## amorphous In-Ga oxide (In:Ga = 1:5), O atom (of a hydroxyl; neighbours Ga at 1.84 Å (which has 4 O), Ga at 1.89 Å (5 O); H at 1.027 Å; 1.03 Å from the defect) at interstitial H (charge +1; as a hydroxyl; nearest metals Ga at 2.3 Å, Ga at 2.5 Å, In at 2.8 Å, Ga at 2.8 Å and In at 3.3 Å)
LAK on r²SCAN geometries results
remark: such values missed their lab check; a learned potential made the glass; includes a lasting rearrangement of the glass
nuclear quadrupole coupling constant C_Q of ¹⁷O: 7.94 MHz
asymmetry parameter η of the electric field gradient tensor: 0.12

## amorphous 2:3:1 indium-gallium-zinc oxide, O atom (bonded to 2 Ga and 1 Zn; 2.76 Å from the defect) at interstitial H (charge -1; as a hydroxyl; nearest metals Zn at 2.3 Å, Ga at 2.5 Å, In at 2.7 Å, In at 3.0 Å and Ga at 3.1 Å)
LAK on r²SCAN geometries results
remark: such values missed their lab check; a learned potential made the glass; it may ionize in a larger cell; metals trap two of the electrons, and in HSE06 such forms are almost never as stable as charge +1; includes a lasting rearrangement of the glass
nuclear quadrupole coupling constant C_Q of ¹⁷O: 4.69 MHz

## amorphous In-Zn oxide (In:Zn = 1:2), O atom (bonded to 2 In and 2 Zn at 1.99 to 2.29 Å), defect-free, quenched sample 6
r2SCAN meta-GGA results
remark: such values missed their lab check; a learned potential made the glass; the sign means little, as η is near 1
nuclear quadrupole coupling constant C_Q of ¹⁷O: 0.78 MHz
asymmetry parameter η of the electric field gradient tensor: 0.92

## amorphous 4:1:1 indium-gallium-zinc oxide, O atom (bonded to 2 In and 1 Ga; 3.51 Å from the defect) at interstitial H (charge -1; as a hydroxyl; nearest metals Zn at 2.4 Å, In at 2.6 Å, In at 2.7 Å, In at 3.0 Å and In at 3.3 Å)
HSE06 on r²SCAN geometries results
remark: such values missed their lab check; a learned potential made the glass; metals trap two of the electrons, and in HSE06 such forms are almost never as stable as charge +1; includes a lasting rearrangement of the glass
nuclear quadrupole coupling constant C_Q of ¹⁷O: 5.03 MHz

## amorphous 3:2:1 indium-gallium-zinc oxide, O atom (bonded to 1 In and 2 Ga; 2.66 Å from the defect) at an O vacancy holding two H (charge 0; as two H on metals; the missing O was bonded to 2 In and 1 Ga; nearest metals Ga at 2.0 Å, In at 2.0 Å, In at 2.2 Å, Ga at 3.2 Å and Ga at 3.4 Å)
r2SCAN meta-GGA results
remark: such values missed their lab check; a learned potential made the glass
nuclear quadrupole coupling constant C_Q of ¹⁷O: 5.53 MHz
asymmetry parameter η of the electric field gradient tensor: 0.32

## amorphous In-Ga-Zn oxide (In:Ga:Zn = 1:4:1), O atom (bonded to 1 In and 2 Ga; 3.06 Å from the defect) at an O vacancy holding two H (charge 0; as two H on metals; the missing O was bonded to 2 Ga and 1 Zn; nearest metals Ga at 1.8 Å, Ga at 2.4 Å, Zn at 2.6 Å, Ga at 3.0 Å and Ga at 3.6 Å)
r2SCAN meta-GGA results
remark: such values missed their lab check; a learned potential made the glass; includes a lasting rearrangement of the glass
nuclear quadrupole coupling constant C_Q of ¹⁷O: 4.97 MHz
asymmetry parameter η of the electric field gradient tensor: 0.34

## amorphous indium-zinc oxide (5:1 In:Zn), O atom (bonded to 3 In; 2.57 Å from the defect) at an O vacancy holding one H (charge -1; as H on metal; the missing O was bonded to 3 In; nearest metals In at 1.7 Å, In at 2.0 Å, In at 2.3 Å, In at 2.9 Å and Zn at 3.4 Å)
HSE06 on r²SCAN geometries results
remark: such values missed their lab check; a learned potential made the glass; the structure isn't a minimum in HSE06; it may ionize in a larger cell; metals trap two of the electrons, and in HSE06 such forms are almost never as stable as charge +1
nuclear quadrupole coupling constant C_Q of ¹⁷O: 6.45 MHz

## amorphous indium-gallium oxide (1:2 In:Ga), O atom (bonded to 3 In and 1 Ga at 1.95 to 2.24 Å), defect-free, quenched sample 3
HSE06 on r²SCAN geometries results
remark: such values missed their lab check; a learned potential made the glass; the sign means little, as η is near 1
nuclear quadrupole coupling constant C_Q of ¹⁷O: -1.25 MHz

## amorphous gallium-zinc oxide (1:5 Ga:Zn), O atom (bonded to 1 Ga and 2 Zn; 3.39 Å from the defect) at an O vacancy holding one H (charge -1; as H on metal; the missing O was bonded to 2 Ga and 1 Zn; nearest metals Ga at 1.4 Å, Ga at 1.6 Å, Zn at 1.7 Å, Zn at 3.2 Å and Zn at 3.3 Å)
r2SCAN meta-GGA results
remark: such values missed their lab check; a learned potential made the glass; it may ionize in a larger cell; metals trap two of the electrons, and in HSE06 such forms are almost never as stable as charge +1
nuclear quadrupole coupling constant C_Q of ¹⁷O: 3.70 MHz
asymmetry parameter η of the electric field gradient tensor: 0.67

## amorphous Ga₂O₃, O atom (bonded to 3 Ga; 2.99 Å from the defect) at an O vacancy (charge +2; the missing O was bonded to 4 Ga; nearest metals Ga at 2.0 Å, Ga at 2.1 Å, Ga at 2.5 Å, Ga at 2.7 Å and Ga at 3.1 Å)
HSE06 on r²SCAN geometries results
remark: such values missed their lab check; a learned potential made the glass
nuclear quadrupole coupling constant C_Q of ¹⁷O: 5.96 MHz

## low-density a-InGaZnO₄ model with ρ = 5.24 g·cm⁻³, O atom (bonded to 2 Ga and 1 Zn; 3.70 Å from the defect) at an O vacancy with one H 2.5 Å away (charge -1; as H on metal; the missing O was bonded to 2 In and 2 Zn; the metals nearest to the vacant site are In at 1.7 Å, Zn at 1.8 Å, In at 2.1 Å, Zn at 2.3 Å and Ga at 3.4 Å)
HSE06 on r²SCAN geometries results
remark: such values missed their lab check; a learned potential made the glass; it may ionize in a larger cell; metals trap two of the electrons, and in HSE06 such forms are almost never as stable as charge +1
nuclear quadrupole coupling constant C_Q of ¹⁷O: 4.50 MHz

## amorphous 1:1:4 indium-gallium-zinc oxide, O atom (bonded to 2 In and 2 Zn; 3.37 Å from the defect) at an O vacancy holding one H (charge +1; as H on metal; the missing O was bonded to 2 In and 2 Zn; nearest metals In at 1.9 Å, Zn at 2.0 Å, Zn at 2.2 Å, In at 3.0 Å and Ga at 3.0 Å)
HSE06 on r²SCAN geometries results
remark: such values missed their lab check; a learned potential made the glass
nuclear quadrupole coupling constant C_Q of ¹⁷O: 2.59 MHz

## amorphous gallium-zinc oxide (1:2 Ga:Zn), O atom (bonded to 1 Ga and 2 Zn at 1.83 to 1.92 Å), defect-free, quenched sample 5
r2SCAN meta-GGA results
remark: such values missed their lab check; a learned potential made the glass
nuclear quadrupole coupling constant C_Q of ¹⁷O: 3.83 MHz
asymmetry parameter η of the electric field gradient tensor: 0.57

## amorphous 10:1:1 indium-gallium-zinc oxide, O atom (of a hydroxyl; neighbours Zn at 2.02 Å (which has 4 O), In at 2.31 Å (6 O), In at 2.33 Å (6 O); H at 0.968 Å; 0.97 Å from the defect) at an O vacancy holding two H (charge +2; as one H on metal and a hydroxyl; the missing O was bonded to 2 Ga and 1 Zn; nearest metals Ga at 1.8 Å, Zn at 1.9 Å, Ga at 2.8 Å, Ga at 3.2 Å and In at 3.5 Å)
r2SCAN meta-GGA results
remark: such values missed their lab check; a learned potential made the glass
nuclear quadrupole coupling constant C_Q of ¹⁷O: -6.65 MHz
asymmetry parameter η of the electric field gradient tensor: 0.13

## amorphous gallium-zinc oxide (5:1 Ga:Zn), O atom (bonded to 2 Ga and 1 Zn; 3.79 Å from the defect) at interstitial H (charge -1; as H on metal; nearest metals Ga at 1.6 Å, Ga at 1.6 Å, Ga at 2.9 Å, Ga at 3.0 Å and Ga at 3.3 Å)
r2SCAN meta-GGA results
remark: such values missed their lab check; a learned potential made the glass; usually not the lowest form at this charge
nuclear quadrupole coupling constant C_Q of ¹⁷O: 5.32 MHz
asymmetry parameter η of the electric field gradient tensor: 0.82

## amorphous 1:2:1 indium-gallium-zinc oxide, O atom (bonded to 1 In, 2 Ga and 1 Zn; 3.68 Å from the defect) at interstitial H (charge -1; as H on metal; nearest metals Ga at 1.5 Å, Ga at 2.6 Å, Ga at 2.8 Å, Ga at 3.4 Å and Zn at 3.4 Å)
LAK on r²SCAN geometries results
remark: such values missed their lab check; a learned potential made the glass; usually not the lowest form at this charge; includes a lasting rearrangement of the glass
nuclear quadrupole coupling constant C_Q of ¹⁷O: 1.86 MHz

## amorphous In₂O₃, O atom (bonded to 4 In at 2.14 to 2.29 Å) (the lower in coupling of 2 such), defect-free, quenched sample 5
HSE06 on r²SCAN geometries results
remark: such values missed their lab check; a learned potential made the glass
nuclear quadrupole coupling constant C_Q of ¹⁷O: -0.47 MHz

## amorphous indium-zinc oxide (2:1 In:Zn), O atom (bonded to 4 In; 2.71 Å from the defect) at an O vacancy (charge +2; the missing O was bonded to 3 In; nearest metals In at 2.4 Å, In at 2.5 Å, Zn at 2.8 Å, In at 3.2 Å and In at 3.4 Å)
r2SCAN meta-GGA results
remark: such values missed their lab check; a learned potential made the glass
nuclear quadrupole coupling constant C_Q of ¹⁷O: 1.95 MHz
asymmetry parameter η of the electric field gradient tensor: 0.83

## amorphous indium-gallium oxide (1:1 In:Ga), O atom (bonded to 3 In and 1 Ga; 3.61 Å from the defect) at an O vacancy holding one H (charge +1; as H on metal; the missing O was bonded to 2 In and 2 Ga; nearest metals Ga at 1.6 Å, In at 2.2 Å, In at 2.3 Å, Ga at 2.6 Å and Ga at 3.6 Å)
LAK on r²SCAN geometries results
remark: such values missed their lab check; a learned potential made the glass
nuclear quadrupole coupling constant C_Q of ¹⁷O: -3.89 MHz

## amorphous 1:3:6 indium-gallium-zinc oxide, O atom (bonded to 1 Ga and 3 Zn; 3.33 Å from the defect) at an O vacancy holding one H (charge +1; as H on metal; the missing O was bonded to 1 Ga and 3 Zn; nearest metals Ga at 1.8 Å, Zn at 2.0 Å, Zn at 2.3 Å, Zn at 2.8 Å and Ga at 3.4 Å)
HSE06 on r²SCAN geometries results
remark: such values missed their lab check; a learned potential made the glass
nuclear quadrupole coupling constant C_Q of ¹⁷O: -2.34 MHz

## amorphous 3:1:1 indium-gallium-zinc oxide, O atom (bonded to 3 In; to 4 In without the defect; 2.45 Å from the defect) at interstitial H (charge +1; as a hydroxyl; nearest metals In at 2.6 Å, In at 2.6 Å, In at 2.6 Å, Ga at 2.7 Å and In at 2.8 Å)
LAK on r²SCAN geometries results
remark: such values missed their lab check; a learned potential made the glass; includes a lasting rearrangement of the glass
nuclear quadrupole coupling constant C_Q of ¹⁷O: 3.91 MHz

## amorphous In-Zn oxide (In:Zn = 1:1), O atom (bonded to 4 In; 3.60 Å from the defect) at interstitial H (charge -1; as a hydroxyl; nearest metals In at 2.6 Å, In at 2.7 Å, In at 3.2 Å, In at 3.2 Å and In at 3.4 Å)
r2SCAN meta-GGA results
remark: such values missed their lab check; a learned potential made the glass; it may ionize in a larger cell; metals trap two of the electrons, and in HSE06 such forms are almost never as stable as charge +1
nuclear quadrupole coupling constant C_Q of ¹⁷O: 3.45 MHz
asymmetry parameter η of the electric field gradient tensor: 0.86

## amorphous 1:1:2 indium-gallium-zinc oxide, O atom (bonded to 1 In and 2 Zn; 2.63 Å from the defect) at an O vacancy (charge +2; the missing O was bonded to 1 Ga and 3 Zn; nearest metals Zn at 2.1 Å, Zn at 2.3 Å, Ga at 2.9 Å, Zn at 2.9 Å and Zn at 3.4 Å)
LAK on r²SCAN geometries results
remark: such values missed their lab check; a learned potential made the glass
nuclear quadrupole coupling constant C_Q of ¹⁷O: 3.26 MHz

## amorphous indium-gallium oxide (2:1 In:Ga), O atom (bonded to 4 In; 3.89 Å from the defect) at interstitial H (charge +1; as a hydroxyl; nearest metals In at 2.6 Å, In at 2.6 Å, In at 2.8 Å, Ga at 2.8 Å and Ga at 3.0 Å)
LAK on r²SCAN geometries results
remark: such values missed their lab check; a learned potential made the glass
nuclear quadrupole coupling constant C_Q of ¹⁷O: 1.89 MHz

## amorphous indium-zinc oxide (1:3 In:Zn), O atom (bonded to 4 Zn; to 3 Zn without the defect; 3.25 Å from the defect) at an O vacancy holding two H (charge +2; as one H on metal and a hydroxyl; the missing O was bonded to 4 Zn; nearest metals Zn at 1.9 Å, Zn at 1.9 Å, Zn at 2.1 Å, Zn at 3.2 Å and Zn at 3.4 Å)
LAK on r²SCAN geometries results
remark: such values missed their lab check; a learned potential made the glass
nuclear quadrupole coupling constant C_Q of ¹⁷O: -1.94 MHz

## amorphous In-Ga-Zn oxide (In:Ga:Zn = 2:1:2), O atom (bonded to 2 In and 1 Zn; 3.43 Å from the defect) at an O vacancy with one H 3.5 Å away (charge -1; as H on metal; the missing O was bonded to 2 In and 1 Zn; the metals nearest to the vacant site are In at 1.6 Å, Zn at 1.7 Å, Zn at 1.8 Å, In at 3.6 Å and Zn at 4.0 Å)
HSE06 on r²SCAN geometries results
remark: such values missed their lab check; a learned potential made the glass; metals trap two of the electrons, and in HSE06 such forms are almost never as stable as charge +1; the sign means little, as η is near 1
nuclear quadrupole coupling constant C_Q of ¹⁷O: -5.50 MHz